Calculations on the complex formed by a nitrogen monovacancy and an interstitial hydrogen atom in beta-trisilicon tetranitride [P63/m, No. 176] (on the N site with 3 Si neighbours at a mean 1.73 Å, net spin 0 μB at charge +2 and 1 μB at charge +1) with HISS (remark: one charge is never the lowest (negative U); one vibration describes it poorly; such values missed their lab check) yield a Huang–Rhys factor on the q = +2 potential energy surface, starting from the q = +1 structure of 33, a ħΩ (charge +2, +2/+1 configuration coordinate) of 48 meV, a Huang–Rhys factor on the q = +1 potential energy surface, starting from the q = +2 structure of 20, a ħΩ (charge +1, +2/+1 configuration coordinate) of 80 meV, an emission FWHM at 0 K for electron capture in charge state +2 of 0.46 eV and a photoluminescence linewidth at 0 K for recombination of a valence-band hole with the defect in charge state +1 of 0.62 eV.
Calculations on the complex formed by a tin atom occupying a hafnium lattice site and a tin atom occupying a hafnium lattice site in monoclinic hafnium(IV) oxide (charge -1, spin 1/2, about C1 symmetry, nucleus: O with 2 Hf at 2.02 to 2.10 Å and 1 Sn at 2.09 Å, 2.09 Å from the atom with the most spin) with HSE06 hybrid DFT (remark: this charge is never the stable one) yield an integrated p spin density inside the atomic PAW sphere of 0.044 electrons.